First-principles data

Q: What does ωB97M-V/C-PCM//B3LYP-D4 give for the aqueous cleavage of the Si-O bond of Si(CH2SiH3)(OH)2-OSiH3 (a cluster model of a low-k film or a silane's monolayer) by HF (3 further explicit waters, etchant at 1 mol/L, an alternative to the lowest path found, associative path) (remark: this method missed its lab check)?
A: The Gibbs energy barrier at 25 °C (largest rise from the reactants or any minimum reached first) is 76.8 kJ/mol.

Q: What does ωB97M-V/C-PCM//B3LYP-D4 give for the Si-N cleavage reaction in the SiN_x wet etch by aqueous HF (model cluster Si(NHSiH3)(NH2)2-NH2) (3 further explicit waters, etchant at 1 mol/L, associative path) (remark: this method missed its lab check; ωB97M-V's Si-N barriers are far below those from measured etch rates)?
A: The Gibbs energy barrier at 25 °C (largest rise from the reactants or any minimum reached first) is 21.6 kJ/mol and the log10 of the Eyring rate per bond in s⁻¹ (25 °C, 1 mol/L of etchant) is 9.0.

Q: What does ωB97M-V/C-PCM//B3LYP-D4 give for aqueous-phase silicon–nitrogen bond hydrolysis assisted by H2SO4 in silicon nitride modeled as the Si(NH2)2F-NHSiH3 cluster (3 further explicit waters, etchant at 1 mol/L, its parts already together, associative path) (remark: this method missed its lab check; probably overstates the barrier, as another protonated group would leave first; ωB97M-V's Si-N barriers are far below those from measured etch rates)?
A: The Gibbs energy barrier at 25 °C (largest rise from the reactants or any minimum reached first) is 92.2 kJ/mol and the log10 of the Eyring rate per bond in s⁻¹ (25 °C, 1 mol/L of preassociated etchant) is -3.4.

Q: What does r2SCAN-D4/SMD//B3LYP-D4 give for Si–N bond cleavage in Si(NH2)3-NHBH2 (a cluster model of SiBN) by HF together with H3O⁺ in aqueous solution (3 further explicit waters, etchant at 1 mol/L, its parts already together, associative path) (remark: this method missed its lab check; probably overstates the barrier, as another protonated group would leave first; ωB97M-V's Si-N barriers are far below those from measured etch rates)?
A: The Gibbs energy barrier at 25 °C (largest rise from the reactants or any minimum reached first) is 110.5 kJ/mol and the log10 of the Eyring rate per bond in s⁻¹ (25 °C, 1 mol/L of preassociated etchant) is -6.6.